* HfSnS2Te2 (P3m1): r2SCAN+D3(BJ) DOS within ~0.4 eV of EF 0.180 states/eV per atom
* In4Sn5 (I4/mmm): HSE (remark: doubtful) DOS within ~0.4 eV of EF 0.413 states/eV per atom
* Bi3AsSe2 (C2/c), (0 1 0) surface, 13.8 Å film: GGA-PBEsol surface energy γ 0.4 J m-2
* TeSe2, Ta substituting for Te in a sheet, 1 in 16: SCAN+rVV10 (remark: doubtful: it includes the strain energy of another functional's geometry) substitution energy E_sub -2.1 eV